DFT results

HSE06 predicts that monoclinic Mn<sub>4</sub>CrTe<sub>8</sub> [C2/m] has a calculated band-gap energy of 0.00 eV.
r2SCAN+rVV10 predicts that triclinic C<sub>13</sub>H<sub>9</sub>NO<sub>5</sub> [P-1] has a m<sub>e</sub>* (DOS) of 7.5 m_0, an electron effective density of states (Nc) at 300 K of 5.2e+20 cm^-3, an energy separation to the next conduction band of 0.01 eV, an effective mass of holes of 17 m_0, a m*<sub>DOS</sub>,h of 11 m_0 and an effective density of states at the valence band edge at 300 K of 9e+20 cm^-3.
r2SCAN+rVV10 gives monoclinic MgMnGa<sub>4</sub>Se<sub>8</sub> [C2] an electron m* at 7° relative to [101] of 0.28 m_0, an electron m* at 7° relative to [10−1] of 0.29 m_0 and a m<sub>e</sub>* along b of 0.33 m_0.
r2SCAN predicts that tetragonal La<sub>2</sub>MgCoAl [P4/mmm] has an electronic density of states at the Fermi level N(E<sub>F</sub>) of 0.86 per eV per atom.